Relaxed structures from a DFT study of the etch step (*O)3Si(OCH3) + HF(g) + HF(g) → (*O)3SiF + CH3OH(g) + HF(g) (HF replacing OCH3, with a second HF as the proton's relay) on α-cristobalite SiO2(101) with 4.9 OCH3 per nm²

They can include metastable forms, forms that only their symmetry keeps from distorting, and reference structures, such as a clean host or a free molecule. Many lattices were held, and may come from another functional. Learned potentials proposed many of the starting structures, and made any amorphous part.

A slab (8 C, 2 F, 34 H, 64 O and 32 Si atoms), relaxed in r2SCAN+rVV10 with the first 40 atoms held:
140
Lattice="12.8567 0 0 -2.0524 12.6918 0 0 0 25" pbc="T T F"
H 7.08 2.814 6
H 3.353 5.987 6
H -0.375 9.16 6
H 8.755 12.333 6
H 1.73 0.184 6.474
H 10.859 3.357 6.474
H 7.132 6.53 6.474
H 3.405 9.703 6.474
O 5.86 1.102 7.332
O 2.133 4.275 7.332
O 11.262 7.448 7.332
O 7.535 10.621 7.332
Si 6.589 2.542 7.355
Si 2.862 5.715 7.355
Si -0.866 8.888 7.355
Si 8.264 12.061 7.355
Si 2.254 0.295 7.843
O 9.267 0.518 7.774
Si 11.383 3.467 7.843
O 5.539 3.691 7.774
Si 7.656 6.64 7.843
O 1.812 6.864 7.774
Si 3.929 9.813 7.843
O 10.941 10.037 7.774
O 0 2.816 7.898
O 9.129 5.989 7.898
O 5.402 9.162 7.898
O 1.675 12.335 7.898
Si 5.232 0.017 8.345
O 2.383 1.84 8.29
Si 1.505 3.19 8.345
O 11.512 5.013 8.29
Si 10.634 6.363 8.345
O 7.785 8.186 8.29
Si 6.907 9.536 8.345
O 4.058 11.358 8.29
O 7.806 2.577 8.414
O 4.078 5.75 8.414
O 0.351 8.923 8.414
O 9.481 12.096 8.414
Si 9.106 1.72 8.845
Si 5.375 4.891 8.843
Si 1.65 8.064 8.845
Si 10.779 11.237 8.844
O 10.408 2.677 8.868
O 6.68 5.846 8.868
O 2.953 9.022 8.867
O -0.774 12.193 8.868
O 5.268 0.645 9.843
O 1.52 3.84 9.821
O 10.664 6.992 9.834
O 6.939 10.18 9.827
O 8.924 1.117 10.331
O 5.157 4.281 10.319
O 1.462 7.458 10.327
O 10.581 10.626 10.324
Si 4.701 0.386 11.334
O 0.229 2.151 11.328
Si 0.973 3.586 11.316
Si 10.125 6.742 11.335
O 5.643 8.469 11.311
Si 6.396 9.895 11.316
O 1.89 11.653 11.314
O 9.381 5.31 11.364
O -0.06 4.747 11.74
O 9.087 7.908 11.74
O 5.353 11.053 11.746
Si 9.545 1.292 11.815
O 3.683 1.555 11.769
O 7.27 3.76 11.826
Si 5.804 4.435 11.792
Si 2.089 7.621 11.809
Si -1.649 10.793 11.805
O 11.012 0.63 11.918
O 3.56 6.961 11.889
O -0.186 10.115 11.89
O 9.666 2.843 12.236
O 5.963 5.992 12.195
O 2.227 9.182 12.21
O -1.493 12.354 12.192
Si 12.534 1.011 12.329
O 2.219 3.656 12.339
Si 8.757 4.179 12.326
Si 5.076 7.337 12.313
Si 1.325 10.519 12.31
O 5.91 0.393 12.421
O 11.348 6.814 12.387
O 7.616 9.961 12.369
O 8.547 0.518 12.829
Si 3.485 2.782 12.817
O 4.833 3.685 12.842
Si -0.223 5.942 12.828
O 1.11 6.867 12.844
Si 8.907 9.102 12.819
O 10.225 10.047 12.847
Si 5.189 12.266 12.794
O -0.202 1.577 13.839
O 8.731 4.763 13.834
O 5.179 7.923 13.82
O 1.417 11.131 13.808
O 3.136 2.296 14.313
O -0.502 5.411 14.323
O 8.608 8.577 14.316
O 5.001 11.686 14.327
H 6.14 9.957 14.593
H 4.121 0.51 14.693
H 0.647 3.717 14.714
H 1.087 0.26 14.805
H 7.196 3.722 14.804
H 9.641 6.818 14.751
H 7.044 11.494 14.76
C 8.259 3.957 14.922
H 6.441 6.656 14.881
C 0.138 0.778 14.969
H 8.82 3.022 14.995
C 5.445 7.101 14.958
H 10.553 8.323 15.041
H 1.903 9.47 14.969
C 1.233 10.337 14.979
C 6.103 10.98 14.964
C 4.04 1.519 15.1
H 5.03 1.986 15.14
C 0.482 4.726 15.1
H 1.432 5.27 15.097
H 4.697 6.307 15.056
C 9.565 7.852 15.097
H 0.196 9.99 15.053
H 12.209 0.044 15.181
H 4.138 12.07 15.438
H 0.241 1.446 15.825
H 8.399 4.524 15.843
H 5.404 7.739 15.843
H 1.47 10.96 15.843
H 5.905 10.989 16.035
H 3.64 1.464 16.114
H 0.109 4.667 16.124
H 9.221 7.867 16.132
F 3.74 12.294 16.315
H 6.619 0.934 16.675
F 7.156 1.708 16.738

A slab (7 C, 1 F, 29 H, 63 O and 32 Si atoms), relaxed in r2SCAN+rVV10 with the first 40 atoms held:
132
Lattice="12.8567 0 0 -2.0524 12.6918 0 0 0 25" pbc="T T F"
H 7.08 2.814 6
H 3.353 5.987 6
H -0.375 9.16 6
H 8.755 12.333 6
H 1.73 0.184 6.474
H 10.859 3.357 6.474
H 7.132 6.53 6.474
H 3.405 9.703 6.474
O 5.86 1.102 7.332
O 2.133 4.275 7.332
O 11.262 7.448 7.332
O 7.535 10.621 7.332
Si 6.589 2.542 7.355
Si 2.862 5.715 7.355
Si -0.866 8.888 7.355
Si 8.264 12.061 7.355
Si 2.254 0.295 7.843
O 9.267 0.518 7.774
Si 11.383 3.467 7.843
O 5.539 3.691 7.774
Si 7.656 6.64 7.843
O 1.812 6.864 7.774
Si 3.929 9.813 7.843
O 10.941 10.037 7.774
O 0 2.816 7.898
O 9.129 5.989 7.898
O 5.402 9.162 7.898
O 1.675 12.335 7.898
Si 5.232 0.017 8.345
O 2.383 1.84 8.29
Si 1.505 3.19 8.345
O 11.512 5.013 8.29
Si 10.634 6.363 8.345
O 7.785 8.186 8.29
Si 6.907 9.536 8.345
O 4.058 11.358 8.29
O 7.806 2.577 8.414
O 4.078 5.75 8.414
O 0.351 8.923 8.414
O 9.481 12.096 8.414
Si 9.105 1.719 8.843
Si 5.378 4.892 8.846
Si 1.65 8.065 8.846
Si 10.777 11.238 8.842
O 10.408 2.675 8.868
O 6.681 5.848 8.867
O 2.952 9.023 8.867
O -0.773 12.191 8.869
O 5.26 0.65 9.834
O 1.533 3.828 9.83
O 10.667 7 9.83
O 6.936 10.177 9.83
O 8.91 1.114 10.327
O 5.187 4.287 10.33
O 1.461 7.465 10.332
O 10.558 10.632 10.32
Si 4.703 0.397 11.326
O 0.214 2.137 11.313
Si 0.969 3.566 11.318
O 9.325 5.321 11.304
Si 10.096 6.742 11.316
O 5.606 8.481 11.29
Si 6.377 9.9 11.319
O 1.908 11.655 11.339
O 3.673 1.563 11.742
O -0.066 4.732 11.731
O 9.072 7.917 11.723
O 5.344 11.074 11.735
Si 9.536 1.291 11.808
Si 5.797 4.459 11.819
Si 2.066 7.63 11.824
Si -1.671 10.792 11.798
O 10.998 0.619 11.903
O 7.265 3.791 11.921
O 3.536 6.974 11.924
O -0.204 10.118 11.856
O 9.678 2.85 12.201
O 5.939 6.017 12.218
O 2.191 9.187 12.238
O -1.508 12.349 12.203
Si 12.516 1.004 12.319
Si 8.783 4.191 12.32
Si 5.057 7.368 12.326
Si 1.295 10.529 12.313
O 5.928 0.443 12.385
O 2.187 3.613 12.379
O 11.308 6.777 12.384
O 7.588 9.949 12.384
O 8.54 0.542 12.839
Si 3.484 2.763 12.818
O 4.805 3.7 12.844
Si -0.248 5.925 12.815
O 1.072 6.865 12.841
Si 8.887 9.099 12.819
O 10.209 10.044 12.843
Si 5.186 12.287 12.78
O -0.238 1.586 13.828
O 8.901 4.784 13.823
O 5.182 7.996 13.807
O 1.312 11.139 13.816
F 4.973 11.732 14.242
O 3.191 2.226 14.314
O -0.528 5.384 14.311
O 8.618 8.546 14.31
H 0.633 3.703 14.718
H 9.825 6.899 14.723
H 4.294 0.523 14.777
H 10.172 3.482 14.832
H 6.365 6.62 14.826
H -0.249 10.216 14.841
H 1.11 0.391 14.863
C 0.833 10.379 14.922
C 0.091 0.78 14.958
C 9.21 3.986 14.964
C 5.503 7.273 14.989
H 1.337 9.409 14.982
C 4.163 1.555 15.115
H 5.128 2.073 15.081
H 8.429 3.24 15.145
C 0.462 4.715 15.094
H 1.408 5.266 15.086
C 9.605 7.897 15.108
H 10.532 8.481 15.138
H 10.193 12.638 15.068
H 4.648 6.673 15.321
H 0.032 1.414 15.844
H 9.272 4.654 15.825
H 5.753 8.002 15.761
H 1.04 10.944 15.833
H 3.799 1.556 16.145
H 0.089 4.663 16.119
H 9.205 7.816 16.121

A slab (7 C, 1 F, 29 H, 63 O and 32 Si atoms), relaxed in r2SCAN+rVV10 with the first 40 atoms held:
132
Lattice="12.8567 0 0 -2.0524 12.6918 0 0 0 25" pbc="T T F"
H 7.08 2.814 6
H 3.353 5.987 6
H -0.375 9.16 6
H 8.755 12.333 6
H 1.73 0.184 6.474
H 10.859 3.357 6.474
H 7.132 6.53 6.474
H 3.405 9.703 6.474
O 5.86 1.102 7.332
O 2.133 4.275 7.332
O 11.262 7.448 7.332
O 7.535 10.621 7.332
Si 6.589 2.542 7.355
Si 2.862 5.715 7.355
Si -0.866 8.888 7.355
Si 8.264 12.061 7.355
Si 2.254 0.295 7.843
O 9.267 0.518 7.774
Si 11.383 3.467 7.843
O 5.539 3.691 7.774
Si 7.656 6.64 7.843
O 1.812 6.864 7.774
Si 3.929 9.813 7.843
O 10.941 10.037 7.774
O 0 2.816 7.898
O 9.129 5.989 7.898
O 5.402 9.162 7.898
O 1.675 12.335 7.898
Si 5.232 0.017 8.345
O 2.383 1.84 8.29
Si 1.505 3.19 8.345
O 11.512 5.013 8.29
Si 10.634 6.363 8.345
O 7.785 8.186 8.29
Si 6.907 9.536 8.345
O 4.058 11.358 8.29
O 7.806 2.577 8.414
O 4.078 5.75 8.414
O 0.351 8.923 8.414
O 9.481 12.096 8.414
Si 9.105 1.719 8.844
Si 5.377 4.892 8.845
Si 1.65 8.065 8.847
Si 10.777 11.238 8.842
O 10.408 2.675 8.867
O 6.68 5.847 8.867
O 2.953 9.022 8.867
O -0.773 12.191 8.869
O 5.262 0.651 9.833
O 1.537 3.826 9.831
O 10.67 7.004 9.827
O 6.936 10.17 9.833
O 8.913 1.116 10.329
O 5.181 4.286 10.327
O 1.455 7.469 10.334
O 10.556 10.633 10.32
Si 4.709 0.388 11.325
O 0.222 2.128 11.309
Si 0.975 3.559 11.319
O 9.335 5.316 11.294
Si 10.103 6.739 11.313
O 5.616 8.475 11.306
Si 6.384 9.894 11.325
O 1.927 11.64 11.335
O 3.672 1.547 11.745
O -0.061 4.721 11.735
O 9.076 7.91 11.725
O 5.351 11.068 11.742
Si 9.539 1.292 11.81
Si 5.798 4.451 11.813
Si 2.066 7.624 11.824
O -0.199 10.117 11.844
Si -1.667 10.789 11.796
O 11.001 0.62 11.902
O 7.267 3.785 11.899
O 3.538 6.969 11.905
O 9.678 2.85 12.21
O 5.935 6.006 12.223
O -1.507 12.344 12.207
Si 12.52 1.002 12.319
Si 8.781 4.192 12.31
Si 5.054 7.359 12.331
O 2.189 9.179 12.251
Si 1.297 10.524 12.311
O 5.936 0.441 12.381
O 2.192 3.6 12.382
O 11.318 6.773 12.377
O 7.597 9.944 12.39
O 8.545 0.539 12.841
Si 3.49 2.75 12.819
O 4.813 3.686 12.84
Si -0.245 5.917 12.816
O 1.079 6.852 12.843
Si 8.896 9.092 12.821
O 10.218 10.036 12.843
Si 5.192 12.285 12.782
O -0.234 1.589 13.825
O 8.88 4.802 13.806
O 5.153 7.975 13.817
O 1.3 11.151 13.808
F 4.976 11.735 14.245
O 3.21 2.216 14.319
O -0.54 5.379 14.31
O 8.635 8.537 14.314
H 0.679 3.731 14.7
H 9.828 6.873 14.702
H 4.347 0.528 14.765
H -0.333 10.299 14.782
H 1.133 0.446 14.893
H 10.084 3.549 14.944
H 5.329 6.174 14.869
C 0.747 10.437 14.91
C 0.097 0.791 14.961
C 9.092 4.011 14.971
C 5.432 7.255 15.012
H 1.222 9.457 15.024
H 10.231 12.62 15.049
C 4.197 1.555 15.111
H 5.152 2.091 15.078
H 8.33 3.23 15.066
C 0.436 4.714 15.113
C 9.626 7.871 15.096
H 10.56 8.444 15.118
H 1.353 5.31 15.188
H 6.454 7.478 15.327
H -0.014 1.418 15.847
H 9.029 4.675 15.836
H 4.731 7.582 15.784
H 0.925 11.024 15.813
H 3.836 1.541 16.141
H 0.01 4.591 16.111
H 9.238 7.79 16.113

A slab (7 C, 1 F, 29 H, 63 O and 32 Si atoms), relaxed in r2SCAN+rVV10 with the first 40 atoms held:
132
Lattice="12.8567 0 0 -2.0524 12.6918 0 0 0 25" pbc="T T F"
H 7.08 2.814 6
H 3.353 5.987 6
H -0.375 9.16 6
H 8.755 12.333 6
H 1.73 0.184 6.474
H 10.859 3.357 6.474
H 7.132 6.53 6.474
H 3.405 9.703 6.474
O 5.86 1.102 7.332
O 2.133 4.275 7.332
O 11.262 7.448 7.332
O 7.535 10.621 7.332
Si 6.589 2.542 7.355
Si 2.862 5.715 7.355
Si -0.866 8.888 7.355
Si 8.264 12.061 7.355
Si 2.254 0.295 7.843
O 9.267 0.518 7.774
Si 11.383 3.467 7.843
O 5.539 3.691 7.774
Si 7.656 6.64 7.843
O 1.812 6.864 7.774
Si 3.929 9.813 7.843
O 10.941 10.037 7.774
O 0 2.816 7.898
O 9.129 5.989 7.898
O 5.402 9.162 7.898
O 1.675 12.335 7.898
Si 5.232 0.017 8.345
O 2.383 1.84 8.29
Si 1.505 3.19 8.345
O 11.512 5.013 8.29
Si 10.634 6.363 8.345
O 7.785 8.186 8.29
Si 6.907 9.536 8.345
O 4.058 11.358 8.29
O 7.806 2.577 8.414
O 4.078 5.75 8.414
O 0.351 8.923 8.414
O 9.481 12.096 8.414
Si 9.105 1.719 8.843
Si 5.377 4.892 8.845
Si 1.65 8.065 8.846
Si 10.778 11.238 8.843
O 10.408 2.675 8.868
O 6.681 5.847 8.867
O 2.952 9.023 8.868
O -0.773 12.192 8.869
O 5.261 0.655 9.831
O 1.534 3.826 9.83
O 10.667 6.998 9.831
O 6.934 10.173 9.832
O 8.909 1.114 10.327
O 5.183 4.287 10.328
O 1.457 7.467 10.332
O 10.564 10.633 10.322
Si 4.694 0.397 11.318
O 0.198 2.144 11.308
Si 0.963 3.568 11.317
O 9.313 5.328 11.307
Si 10.091 6.745 11.316
O 5.598 8.483 11.299
Si 6.372 9.9 11.32
O 1.894 11.657 11.316
O 3.665 1.564 11.735
O -0.066 4.741 11.724
O 9.072 7.926 11.717
O 5.34 11.078 11.731
Si 9.527 1.295 11.81
Si 5.79 4.458 11.818
Si 2.06 7.634 11.824
Si -1.675 10.799 11.805
O 10.988 0.621 11.913
O 7.257 3.79 11.92
O 3.529 6.976 11.926
O -0.209 10.126 11.879
O 9.672 2.855 12.199
O 5.934 6.016 12.215
O 2.189 9.193 12.234
O -1.515 12.358 12.2
Si 12.507 1.012 12.319
Si 8.774 4.195 12.32
Si 5.049 7.366 12.332
Si 1.297 10.537 12.309
O 5.914 0.437 12.383
O 2.175 3.606 12.384
O 11.301 6.775 12.388
O 7.579 9.949 12.389
O 8.525 0.55 12.839
Si 3.477 2.759 12.817
O 4.796 3.701 12.841
Si -0.252 5.927 12.815
O 1.064 6.873 12.843
Si 8.883 9.103 12.819
O 10.199 10.055 12.846
Si 5.176 12.288 12.777
O -0.237 1.601 13.824
O 8.888 4.785 13.825
O 5.166 7.977 13.82
O 1.352 11.169 13.802
F 4.965 11.73 14.238
O 3.197 2.216 14.313
O -0.528 5.376 14.308
O 8.617 8.543 14.307
H 0.655 3.71 14.719
H 9.816 6.896 14.739
H 1.027 0.306 14.849
H 4.348 0.541 14.76
H 10.152 3.481 14.841
H 6.445 6.648 14.789
H -0.045 10.098 14.92
C 0.054 0.794 14.963
C 9.185 3.978 14.963
C 5.555 7.254 14.984
H 1.641 9.515 15.035
C 1.008 10.405 14.955
H 12.136 0.034 15.116
C 4.188 1.565 15.108
H 5.138 2.111 15.077
H 8.406 3.224 15.124
C 0.469 4.72 15.094
H 1.407 5.284 15.089
C 9.607 7.903 15.11
H 10.538 8.481 15.12
H 4.74 6.607 15.327
H 0.085 1.452 15.833
H 9.228 4.637 15.831
H 5.788 7.984 15.759
H 1.165 11.035 15.832
H 3.824 1.547 16.137
H 0.093 4.663 16.118
H 9.216 7.843 16.128

A slab (7 C, 1 F, 29 H, 63 O and 32 Si atoms), relaxed in r2SCAN+rVV10 with the first 40 atoms held:
132
Lattice="12.8567 0 0 -2.0524 12.6918 0 0 0 25" pbc="T T F"
H 7.08 2.814 6
H 3.353 5.987 6
H -0.375 9.16 6
H 8.755 12.333 6
H 1.73 0.184 6.474
H 10.859 3.357 6.474
H 7.132 6.53 6.474
H 3.405 9.703 6.474
O 5.86 1.102 7.332
O 2.133 4.275 7.332
O 11.262 7.448 7.332
O 7.535 10.621 7.332
Si 6.589 2.542 7.355
Si 2.862 5.715 7.355
Si -0.866 8.888 7.355
Si 8.264 12.061 7.355
Si 2.254 0.295 7.843
O 9.267 0.518 7.774
Si 11.383 3.467 7.843
O 5.539 3.691 7.774
Si 7.656 6.64 7.843
O 1.812 6.864 7.774
Si 3.929 9.813 7.843
O 10.941 10.037 7.774
O 0 2.816 7.898
O 9.129 5.989 7.898
O 5.402 9.162 7.898
O 1.675 12.335 7.898
Si 5.232 0.017 8.345
O 2.383 1.84 8.29
Si 1.505 3.19 8.345
O 11.512 5.013 8.29
Si 10.634 6.363 8.345
O 7.785 8.186 8.29
Si 6.907 9.536 8.345
O 4.058 11.358 8.29
O 7.806 2.577 8.414
O 4.078 5.75 8.414
O 0.351 8.923 8.414
O 9.481 12.096 8.414
Si 9.105 1.72 8.844
Si 1.645 8.064 8.842
Si 10.78 11.238 8.841
O 10.408 2.674 8.867
Si 5.378 4.892 8.85
O 6.68 5.85 8.866
O 2.954 9.016 8.869
O -0.773 12.193 8.868
O 5.275 0.666 9.826
O 1.541 3.829 9.829
O 10.676 7.002 9.828
O 6.928 10.131 9.853
O 8.915 1.112 10.328
O 5.2 4.302 10.342
O 1.398 7.464 10.316
O 10.58 10.632 10.322
Si 4.721 0.382 11.313
O 0.209 2.141 11.297
Si 0.979 3.561 11.316
O 9.337 5.334 11.314
Si 10.12 6.748 11.32
O 1.955 11.627 11.289
Si 6.418 9.881 11.364
O 5.683 8.453 11.457
O 3.668 1.52 11.745
O -0.05 4.726 11.737
O 3.529 6.934 11.749
O 9.111 7.937 11.728
Si 9.547 1.295 11.805
Si 5.802 4.451 11.838
Si 2.063 7.605 11.78
O -0.159 10.134 11.85
Si -1.624 10.807 11.789
O 5.38 11.057 11.766
O 11.007 0.615 11.898
O 7.279 3.803 11.93
O 9.692 2.854 12.193
O 2.225 9.158 12.202
O -1.478 12.366 12.182
Si 12.526 1.007 12.308
Si 8.799 4.198 12.326
O 5.914 5.998 12.29
Si 1.353 10.512 12.285
O 5.945 0.431 12.374
O 2.196 3.583 12.379
O 11.338 6.779 12.381
Si 4.974 7.314 12.364
O 7.648 9.973 12.412
O 8.552 0.55 12.843
Si 3.49 2.727 12.818
O 4.819 3.649 12.837
Si -0.225 5.921 12.819
O 1.104 6.85 12.836
Si 8.954 9.117 12.827
O 10.271 10.062 12.848
Si 5.205 12.289 12.785
O -0.23 1.584 13.819
O 8.933 4.786 13.828
O 1.433 11.138 13.779
O 4.691 7.788 13.879
O 3.204 2.192 14.316
O -0.508 5.386 14.316
O 8.719 8.565 14.323
F 4.99 11.74 14.251
H 6.112 9.101 14.65
H 0.645 3.701 14.729
H 9.915 6.906 14.724
H 4.351 0.515 14.765
H 10.159 3.447 14.844
H 1.156 0.448 14.869
C 0.115 0.776 14.944
C 5.648 8.137 14.875
C 1.159 10.361 14.942
C 9.216 3.987 14.973
H 6.432 7.379 14.951
H 1.773 9.455 14.961
H 0.099 10.082 14.98
H 10.263 12.593 15.02
C 4.192 1.54 15.113
H 5.143 2.084 15.085
C 0.48 4.715 15.102
H 1.429 5.262 15.092
C 9.73 7.916 15.096
H 10.666 8.484 15.07
H 8.408 3.27 15.162
H -0.004 1.389 15.839
H 9.302 4.657 15.83
H 5.118 8.212 15.826
H 1.397 10.973 15.814
H 3.826 1.523 16.142
H 0.107 4.669 16.127
H 9.373 7.867 16.126

A slab (7 C, 1 F, 29 H, 63 O and 32 Si atoms), relaxed in r2SCAN+rVV10 with the first 40 atoms held:
132
Lattice="12.8567 0 0 -2.0524 12.6918 0 0 0 25" pbc="T T F"
H 7.08 2.814 6
H 3.353 5.987 6
H -0.375 9.16 6
H 8.755 12.333 6
H 1.73 0.184 6.474
H 10.859 3.357 6.474
H 7.132 6.53 6.474
H 3.405 9.703 6.474
O 5.86 1.102 7.332
O 2.133 4.275 7.332
O 11.262 7.448 7.332
O 7.535 10.621 7.332
Si 6.589 2.542 7.355
Si 2.862 5.715 7.355
Si -0.866 8.888 7.355
Si 8.264 12.061 7.355
Si 2.254 0.295 7.843
O 9.267 0.518 7.774
Si 11.383 3.467 7.843
O 5.539 3.691 7.774
Si 7.656 6.64 7.843
O 1.812 6.864 7.774
Si 3.929 9.813 7.843
O 10.941 10.037 7.774
O 0 2.816 7.898
O 9.129 5.989 7.898
O 5.402 9.162 7.898
O 1.675 12.335 7.898
Si 5.232 0.017 8.345
O 2.383 1.84 8.29
Si 1.505 3.19 8.345
O 11.512 5.013 8.29
Si 10.634 6.363 8.345
O 7.785 8.186 8.29
Si 6.907 9.536 8.345
O 4.058 11.358 8.29
O 7.806 2.577 8.414
O 4.078 5.75 8.414
O 0.351 8.923 8.414
O 9.481 12.096 8.414
Si 9.105 1.719 8.843
Si 5.378 4.893 8.847
Si 1.649 8.064 8.844
Si 10.78 11.238 8.845
O 10.408 2.674 8.868
O 6.681 5.847 8.866
O 2.953 9.021 8.868
O -0.774 12.194 8.867
O 5.26 0.654 9.832
O 1.533 3.829 9.829
O 10.666 7 9.83
O 6.935 10.171 9.833
O 8.905 1.115 10.327
O 5.184 4.301 10.336
O 1.442 7.46 10.325
O 10.585 10.636 10.328
Si 4.68 0.396 11.314
O 0.184 2.152 11.301
Si 0.956 3.573 11.314
O 9.315 5.328 11.307
Si 10.09 6.748 11.315
O 5.594 8.472 11.286
Si 6.363 9.891 11.317
O 1.859 11.667 11.305
O 3.661 1.572 11.727
O -0.067 4.75 11.72
O 9.07 7.93 11.713
O 5.327 11.066 11.724
Si 9.514 1.294 11.814
Si 5.782 4.468 11.83
Si 2.055 7.631 11.81
Si -1.673 10.812 11.82
O 10.976 0.623 11.922
O 7.25 3.803 11.934
O 3.521 6.963 11.897
O -0.208 10.14 11.932
O 9.655 2.852 12.21
O 2.201 9.192 12.202
O -1.524 12.373 12.211
Si 12.495 1.026 12.32
Si 8.771 4.202 12.326
O 5.917 6.022 12.251
Si 5.029 7.371 12.328
Si 1.313 10.537 12.318
O 5.898 0.424 12.383
O 2.168 3.608 12.383
O 11.3 6.783 12.385
O 7.562 9.938 12.396
O 8.509 0.54 12.835
Si 3.469 2.76 12.815
O 4.786 3.703 12.847
Si -0.253 5.935 12.812
O 1.062 6.884 12.841
Si 8.877 9.104 12.816
O 10.182 10.068 12.843
Si 5.162 12.276 12.771
O -0.25 1.636 13.816
O 8.898 4.802 13.824
O 5.102 8.023 13.801
O 1.445 11.142 13.816
F 4.95 11.711 14.231
O 3.182 2.211 14.307
O -0.53 5.384 14.305
O 8.624 8.538 14.306
H 4.382 0.565 14.74
H 0.714 3.761 14.713
H 9.844 6.902 14.722
H 0.972 0.37 14.922
H 10.16 3.54 14.89
H 5.468 6.285 14.908
H 2.53 9.773 14.946
C -0.015 0.84 14.975
C 9.174 4.008 14.974
C 5.428 7.373 15.024
C 1.582 10.32 14.974
H 12.074 0.067 15.088
C 4.168 1.569 15.115
H 5.095 2.153 15.14
H 8.413 3.231 15.112
C 0.466 4.75 15.108
C 9.637 7.909 15.091
H 10.563 8.494 15.078
H 0.754 9.605 15.053
H 1.376 5.358 15.154
H 6.404 7.732 15.36
H -0.049 1.503 15.842
H 9.165 4.671 15.842
H 4.667 7.626 15.766
H 1.57 10.975 15.847
H 3.766 1.499 16.128
H 0.056 4.646 16.114
H 9.269 7.852 16.117

A slab (7 C, 1 F, 29 H, 63 O and 32 Si atoms), relaxed in r2SCAN+rVV10 with the first 40 atoms held:
132
Lattice="12.8567 0 0 -2.0524 12.6918 0 0 0 25" pbc="T T F"
H 7.08 2.814 6
H 3.353 5.987 6
H -0.375 9.16 6
H 8.755 12.333 6
H 1.73 0.184 6.474
H 10.859 3.357 6.474
H 7.132 6.53 6.474
H 3.405 9.703 6.474
O 5.86 1.102 7.332
O 2.133 4.275 7.332
O 11.262 7.448 7.332
O 7.535 10.621 7.332
Si 6.589 2.542 7.355
Si 2.862 5.715 7.355
Si -0.866 8.888 7.355
Si 8.264 12.061 7.355
Si 2.254 0.295 7.843
O 9.267 0.518 7.774
Si 11.383 3.467 7.843
O 5.539 3.691 7.774
Si 7.656 6.64 7.843
O 1.812 6.864 7.774
Si 3.929 9.813 7.843
O 10.941 10.037 7.774
O 0 2.816 7.898
O 9.129 5.989 7.898
O 5.402 9.162 7.898
O 1.675 12.335 7.898
Si 5.232 0.017 8.345
O 2.383 1.84 8.29
Si 1.505 3.19 8.345
O 11.512 5.013 8.29
Si 10.634 6.363 8.345
O 7.785 8.186 8.29
Si 6.907 9.536 8.345
O 4.058 11.358 8.29
O 7.806 2.577 8.414
O 4.078 5.75 8.414
O 0.351 8.923 8.414
O 9.481 12.096 8.414
Si 9.103 1.721 8.839
Si 5.377 4.89 8.845
Si 1.65 8.065 8.846
Si 10.781 11.237 8.845
O 10.409 2.672 8.868
O 6.678 5.849 8.866
O 2.955 9.02 8.867
O -0.773 12.194 8.868
O 5.267 0.669 9.823
O 1.55 3.832 9.828
O 10.675 7.012 9.825
O 6.902 10.14 9.85
O 8.9 1.114 10.321
O 5.188 4.256 10.314
O 1.447 7.474 10.331
O 10.591 10.64 10.334
Si 4.728 0.381 11.314
O 0.269 2.125 11.31
Si 1.01 3.562 11.323
O 9.34 5.337 11.296
Si 10.122 6.751 11.318
O 2.01 11.603 11.309
Si 6.414 9.913 11.372
O 5.662 8.497 11.502
O -0.029 4.718 11.744
O 9.109 7.93 11.744
O 11.01 0.611 11.846
Si 9.559 1.312 11.782
O 3.654 1.5 11.751
Si 5.823 4.414 11.794
O 3.562 6.956 11.84
Si 2.093 7.618 11.808
Si -1.631 10.808 11.811
O 5.39 11.095 11.798
O 7.301 3.761 11.862
O -0.152 10.166 11.885
O 9.729 2.868 12.167
O 5.954 5.97 12.187
O 2.24 9.172 12.237
O -1.503 12.364 12.229
Si 12.512 1.017 12.3
Si 8.802 4.192 12.294
Si 1.362 10.526 12.327
O 5.964 0.485 12.357
O 2.23 3.591 12.381
O 11.345 6.769 12.373
Si 5.052 7.29 12.394
O 7.672 10.015 12.379
O 8.577 0.593 12.849
Si 3.515 2.72 12.817
O 4.855 3.627 12.818
Si -0.214 5.92 12.818
O 1.11 6.854 12.837
Si 8.937 9.12 12.832
Si 5.217 12.348 12.792
O 10.275 10.036 12.863
O 12.538 1.639 13.795
O 8.888 4.77 13.801
O 1.455 11.126 13.826
O 5.053 7.603 13.973
H 4.063 9.428 14.227
O 3.247 2.189 14.321
O -0.504 5.385 14.315
O 8.622 8.591 14.32
F 4.988 11.863 14.279
H 5.837 9.462 14.458
C 4.927 8.873 14.603
H -0.413 10.647 14.63
H 0.008 12.383 14.609
H 0.679 3.72 14.74
H 9.796 6.899 14.665
C 0.401 11.371 14.75
H 4.566 0.642 14.794
H 10.891 0.906 14.839
C 11.983 0.957 14.915
H 8.576 3.056 14.96
H 10.234 3.726 14.98
C 9.169 3.978 14.95
H 10.327 12.63 14.998
C 4.272 1.635 15.147
C 0.484 4.73 15.114
H 1.421 5.298 15.125
C 9.549 7.86 15.123
H 5.152 2.286 15.167
H 10.469 8.435 15.274
H 4.796 8.699 15.673
H 12.254 1.517 15.813
H 8.914 4.571 15.831
H 0.808 11.278 15.759
H 0.093 4.671 16.132
H 9.075 7.685 16.09
H 3.868 1.552 16.158
